Crystal & Symmetry & Case & Method & Remark & Result \\
\hline
nitrogen incorporated in place of oxygen in an amorphous oxide of In, Ga and Zn in the atomic ratio 3:1:1 & - & O site with Zn–O = 1.92 Å and In–O = 2.06, 2.08 Å before defect formation, E$_F$ = E$_{CBM}$, chemical potentials from ½N$_2$ and ½O$_2$ & HSE06 (relaxed in HSE06) & a learned potential made the glass; not checked against measurements, and a related check on crystals missed; one site in one model; includes a lasting rearrangement of the glass & formation energy (charge +1) 4.90 eV \\
tetragonal (P42/nmc) ZrO2 with Zn on 3.12% of the cation sites and compensating vacancies on 1.56% of the O sites & - & clamped to the polar phase's (111) plane at -2% biaxial strain, in its own lowest orientation, one quasi-random Zr31ZnO63 cell & r2SCAN & the same calculation in r2SCAN+rVV10 missed its lab check & energy relative to the polar Pca21 film -1.3 meV per formula unit \\
clean (10-10) facet of GaN & - & ordered monolayer of the carboxylic acid C13H23F3O2 (R-COOH → RCOO* + H*, R = 12,12,12-trifluorododecyl, H* on a surface anion), areal density 2.43 nm⁻², 2-molecule supercell & rev-vdW-DF2 & this kind of calculation missed its lab check; such changes were mostly too negative & change in work function on coating (the step in the vacuum level, with no band bending) -0.55 eV \\
RuAl(110)/Pca2_1-ZrO$_2$(001)/RuAl(110) heterostructure under short-circuit boundary conditions & - & 8 cation planes thick, CsCl-type RuAl strained to fit the film, abrupt single-domain model, polarization counted from cubic fluorite, polarized from bottom to top, with one O moved from the film's outermost layer into the electrode at the top interface, one per 80 Å², neutral cell & PBEsol on r2SCAN+rVV10 geometries & the same calculation in r2SCAN+rVV10 missed its lab check; includes a change in the film far from the defect; includes a slide or shear of the stack & energy to move that O into the electrode 1.88 eV \\
α-cristobalite SiO2(101) with 4.9 single silanols per nm² & - & reaction O-H* + SnI4 → O-SnI3* + HI (first ligand exchange), 1.63 nm² cell & HSE06-D3(BJ)//r2SCAN+rVV10 with a ωB97M-V cluster correction & r2SCAN+rVV10 missed its lab check on barriers & activation barrier (from the adsorbed state) 1.37 eV; transition-state energy (relative to the separated reactants) 0.43 eV; reverse barrier (from the adsorbed products) 0.59 eV; overall barrier (largest rise from any state to a later one, desorption included) 1.37 eV \\
amorphous In-Ga-O with In:Ga = 1:1 & - & 12 non-hydroxyl O atoms (those within 4 Å of the defect) at interstitial H (charge -1; as a hydroxyl; nearest metals Ga at 2.6 Å, In at 2.6 Å, In at 2.6 Å, Ga at 3.1 Å and In at 3.2 Å) & r2SCAN & not checked against measurements; a learned potential made the glass; it may ionize in a larger cell; metals trap two of the electrons, and in HSE06 such forms are almost never as stable as charge +1; includes a lasting rearrangement of the glass; without the cell's charged background, about 0.2 eV higher per unit of positive charge & mean initial-state O 1s binding-energy shift (relative to the same atoms without the defect) -0.10 eV \\
amorphous Ga-Zn-O with Ga:Zn = 1:5 & - & O atom (neighbours Zn at 1.91 Å (which has 4 O), Zn at 1.99 Å (4 O), Zn at 2.02 Å (5 O), Zn at 2.03 Å (4 O); 3.3 Å from the defect) at an O vacancy (charge 0; the missing O was bonded to 2 Ga and 1 Zn; nearest metals Ga at 1.3 Å, Ga at 1.5 Å, Zn at 2.6 Å, Zn at 3.1 Å and Zn at 3.1 Å) & r2SCAN & not checked against measurements; a learned potential made the glass; with the core hole its sign may differ & initial-state O 1s binding-energy shift (relative to its element's mean in the defect-free film) -0.19 eV; initial-state O 1s binding-energy shift (relative to the same atom without the defect) -0.58 eV \\
ZrHfO$_4$ & Pc, no. 7 & F$_{O}$–W$_{Hf}$ center, polar orthorhombic phase, Hf and Zr in alternate (001) planes, charge +1, spin 1, on the O site with 2 Hf and 1 Zr at a mean 2.11 Å, about C1 symmetry, nucleus: Zr with 7 O at 2.03 to 2.29 Å, 3.38 Å from the atom with the most spin & HSE06 & not checked against measurements & quadrupole coupling eQVzz/h of ⁹¹Zr 22.4 MHz; field-gradient asymmetry η 0.47 \\
In-Ga-Zn oxide (amorphous, 1:3:2 metal atomic ratio) & - & O atom (bonded to 1 In, 1 Ga and 2 Zn; 3.88 Å from the defect) at interstitial H (charge +1; as a hydroxyl; nearest metals Ga at 2.3 Å, Zn at 2.4 Å, Zn at 2.5 Å, Zn at 2.7 Å and Ga at 2.9 Å) & r2SCAN & not checked against measurements; a learned potential made the glass; includes a lasting rearrangement of the glass; without the cell's charged background, about 0.2 eV higher per unit of positive charge; with the core hole its sign may differ & initial-state O 1s binding-energy shift (relative to its element's mean in the defect-free film) 0.47 eV; initial-state O 1s binding-energy shift (relative to the same atom without the defect) -0.11 eV \\
fluorinated monoclinic HfO$_2$(-111) surface (18.3 F/nm²) & - & Co atom (bonded to 5 C and Co; one of 2 alike) of intact adsorbed dicobalt hexacarbonyl tert-butylacetylene, surface coverage 0.76 nm⁻² & r2SCAN on r2SCAN+rVV10 geometries & the surface is metastable, as it has a lower form; a bond of the surface opens & Bader charge of Co (ground state) 0.56 e; range of the initial-state Co 2p3/2 shifts over the like atoms (highest less lowest) 0.09 eV \\
gaseous SnMe3(CH2SiMe3) & - & name: trimethyl(trimethylsilylmethyl)tin & binary-encounter-Bethe (BEB) theory on G0W0 levels//ωB97X-D3(BJ) & this method missed its lab check & peak total electron-impact ionization cross section 30.6 Å² \\
wurtzite AlN with Zn on 16.7% of the cation sites and Hf on 16.7% of the cation sites & - & (0001) film at -1% biaxial strain, one quasi-random Al32Zn8Hf8N48 cell, uniform polarization reversal through the layered hexagonal structure & LDA & the same calculation in r2SCAN+rVV10 missed its lab check; real films switch at far lower fields & intrinsic coercive field from the path's steepest slope (forward) 30.4 MV/cm; intrinsic coercive field from the path's steepest slope (backward) 30.4 MV/cm \\
amorphous In-Ga-Zn oxide (In:Ga:Zn = 1:2:1) & - & In atom (bonded to 6 O; 3.47 Å from the defect) at interstitial H (charge -1; as a hydroxyl; nearest metals Ga at 2.3 Å, Ga at 2.4 Å, In at 2.5 Å, Ga at 2.6 Å and In at 2.9 Å) & LAK on r2SCAN geometries & such values missed their lab check, which had only other elements; a learned potential made the glass; metals trap two of the electrons, and in HSE06 such forms are almost never as stable as charge +1; includes a lasting rearrangement of the glass & quadrupole coupling C_Q of ¹¹⁵In 280 MHz \\
tetragonal Hf$_{0.5}$Zr$_{0.5}$O$_2$:La,P (P42/nmc, 3.12% La and 3.12% P relative to all cations) & - & relaxed lattice parameters and positions (zero stress), one Hf$_{15}$Zr$_{15}$LaPO$_{64}$ SQS, no configurational averaging & r2SCAN+rVV10 & this method missed its lab check & energy relative to the polar Pca21 phase -25.4 meV per formula unit \\
4H-SiC & P6$_3$mc, no. 186 & F$_{C}$–Ge$_{Si}$ center, 4H polytype, charge -1, on the C site with 4 Si at 1.88 to 1.90 Å and the Si site with 4 C at 1.88 to 1.89 Å, atom: F with 1 Si at 1.64 Å, part of the defect & HSE06 ΔSCF on r2SCAN geometries & such values missed their lab check, which had only other elements & core-level F 1s binding-energy shift (relative to F on C's site at charge +1) -1.85 eV \\
(100) TiO$_2$/HfO$_2$ SL (anatase) & - & 2 and 2 cation planes in turn, stress-free, space group Pmna & r2SCAN+rVV10 & not checked against measurements; functionals give different space groups & effective coordination number of Hf 5.9; largest displacement of Hf from its ideal site 0.04 Å; largest displacement of O from its ideal site 0.10 Å \\
H/InN(0001) & - & reaction H2O(g) + H* → OH* + H2(g) (exchange with a surface group; the molecule's H atom bonds to the surface group's H atom, and the rest of the molecule stays on the surface) at a surface In atom, three-quarters of the surface atoms H-terminated, A = 1.30 nm² per cell & r2SCAN+rVV10 & - & Bader charge of the reacting In atom at the transition state 1.53 e; Bader charge of the reacting O atom at the transition state -1.22 e \\
luzonite Ga3AlAs4 & P-43m & interstitial Zn, an ordered alloy & HSE06 & a further charge may be stable; a lower state may be missing; this method missed its lab check & highest stable charge 2 e \\
hydrogen interstitial defect in a-In-W-O, In/W = 5/1 & - & model 4 (165 atoms/cell) & r2SCAN + transition-state theory & a learned potential made the glass; the activation energy is too high, to judge by measurements on In-Ga-Zn oxides & log10 of the defect's diffusivity in cm²/s (charge +1, at 100 °C) -18.1; log10 of the defect's diffusivity in cm²/s (charge +1, at 200 °C) -14.7; log10 of the defect's diffusivity in cm²/s (charge +1, at 300 °C) -12.5; log10 of the defect's diffusivity in cm²/s (charge +1, at 400 °C) -10.9 \\
SiHCl adsorbed on Si/Ti-terminated C54-TiSi2(131) (axes a < b < c) & - & - & rev-vdW-DF2 & this method missed its lab check & formation energy (against SiH4(g), HCl(g) and H2(g)) -2.40 eV \\
rutile GeO$_2$ & - & Fe$_{Ge}$ center, μ$_{tot}$(q = +1) = 3 μB, μ$_{tot}$(q = 0) = 2 μB & HISS + one-dimensional multiphonon theory with HSE06 coupling & other routes probably dominate; such values missed their lab check badly, and real capture can be far faster & direct multiphonon capture cross-section at 300 K (hole capture at charge 0) 3.2e-22 cm² \\
Si-I & - & C$_{Si}$–Na$_{i}$ center, μ$_{tot}$(q = 0) = 1 μB, μ$_{tot}$(q = -1) = 0 μB & r2SCAN & one charge is never the lowest (negative U); the pair isn't bound at some charges; such values missed their lab check & relaxation energy (charge 0, from the geometry of charge -1) 0.17 eV; Huang Rhys factor (charge 0, from the geometry of charge -1) 13; effective phonon energy (charge 0, along the 0/-1 configuration coordinate) 13 meV; relaxation energy (charge -1, from the geometry of charge 0) 0.17 eV; Huang Rhys factor (charge -1, from the geometry of charge 0) 12; effective phonon energy (charge -1, along the 0/-1 configuration coordinate) 14 meV \\
one Sc atom on free-standing monolayer InSe with one Se vacancy in the upper face & - & - & RPBE on r2SCAN+rVV10 geometries & the same calculation in r2SCAN+rVV10 missed its lab check; a lower state that displaces an atom of the sheet isn't counted & binding energy (at its deepest site, against the free atom, positive if bound) 3.00 eV; energy relative to an adatom on the pristine sheet (at its deepest site) -0.26 eV \\
S-adsorbed Cu(100) (θ = 11.8 S/nm², initially adsorbate-free surface) & - & surface area of 1.01 nm² per cell & r2SCAN+rVV10 & a rebuilt layer, which a real surface needn't reach & mean Bader charge before the modification (surface Cu bonded to 1 S of the added atoms) 0.02 e; mean Bader charge after the modification (surface Cu bonded to 1 S of the added atoms) 0.12 e; mean length of the intact back bonds to Cu before the modification (surface Cu bonded to 1 S of the added atoms) 2.515 Å; mean length of the intact back bonds to Cu after the modification (surface Cu bonded to 1 S of the added atoms) 2.522 Å \\
hexagonal TaSi$_2$ & P6$_2$22, no. 180 & C40-type, [10-10] tensile loading, transverse and shear stresses relaxed & r2SCAN & - & volume change (at 15% tensile strain) 9.8 %; volume change (at 17.5% tensile strain) 11.4 % \\
non-polar orthorhombic (Pbcn) HfO2 with Y on 6.25% of the cation sites and compensating vacancies on 1.56% of the O sites & - & clamped to the polar phase's (111) plane at +3% biaxial strain, in its own lowest orientation, one quasi-random Hf30Y2O63 cell & HSE06 on r2SCAN+rVV10 geometries & not checked against measurements & energy relative to the polar Pca21 film 5.4 meV per formula unit \\
hexagonal La2O3 & P-3m1 & Ge on La's site next to a vacancy of O, charge 0, spin 1/2, on the O site with 4 La at a mean 2.39 Å, about Cs symmetry, nucleus: La with 7 O at 2.34 to 2.94 Å, 3.89 Å from the atom with the most spin, mean of 2 alike & DD-PBE0 on HSE06 geometries & this charge is never the stable one & net spin on the atom (in its Voronoi cell) 0.015 electrons \\
an adatom of Cr on free-standing monolayer InSe & - & - & HSE06 & such values missed their lab check & transition level above valence band (+1/0) 1.67 eV; transition level below conduction band (+1/0) 0.60 eV; transition level relative to the vacuum level (+1/0) -4.76 eV; transition level above valence band (0/-1) 2.48 eV; transition level below conduction band (0/-1) -0.21 eV; transition level relative to the vacuum level (0/-1) -3.95 eV \\
the aqueous cleavage of the Si-C bond of Si(OH)2-CH2 in the ring Si(OH)2CH2(SiH2CH2) (a cluster model of SiC or SiCO) by F⁻ & - & 3 further explicit waters, etchant at 1 mol/L, associative path & ωB97M-V/SMD//B3LYP-D4 & this method missed its lab check & Gibbs energy barrier at 25 °C (largest rise from the reactants or any minimum reached first) 67.9 kJ/mol; log10 of the Eyring rate per bond in s⁻¹ (25 °C, 1 mol/L of etchant) 0.9; log10 of the second-order Eyring rate constant per bond in L mol⁻¹ s⁻¹ (25 °C, dilute limit) 0.9 \\
Ag at the Σ5 (310)[001] symmetric tilt grain boundary in bcc Mo & - & 1.27 solute atoms per nm² & RPBE & the same calculation in r2SCAN missed its lab check & segregation energy from its most stable site in bulk Mo (negative if bound) (most stable site) -0.70 eV \\
Y at the (10-11)[1-210] symmetric tilt grain boundary in hcp Ru & - & most stable site, one solute atom per 0.66 nm² & r2SCAN & - & shortest Y-Ru distance from the solute 2.69 Å; Bader charge of the Y solute 1.50 e; Voronoi volume of the Y solute 15.6 Å³ \\
H loss from SiH$_3$Cl* to give SiH$_2$Cl* and H* on the Si-terminated (10-12) facet of NbSi$_2$ already carrying 6.5 Br adatoms per nm² & - & in-plane cell area 1.53 nm² & harmonic transition-state theory on optB88-vdW//rev-vdW-DF2 & the same calculation in rev-vdW-DF2 missed its lab check on clean surfaces' barriers; the surface itself rearranges; the layer rearranges into a higher form than its reference, and a lower one may exist; getting through the layer probably has a higher barrier & log10 of the forward rate constant in s⁻¹ (200 °C) 1.6; log10 of the forward rate constant in s⁻¹ (300 °C) 3.2; log10 of the forward rate constant in s⁻¹ (400 °C) 4.4; log10 of the backward rate constant in s⁻¹ (300 °C, per site at unit coverages) 7.2; log10 of the reaction probability per collision from the gas (300 °C, if the layer doesn't block it) -9.0 \\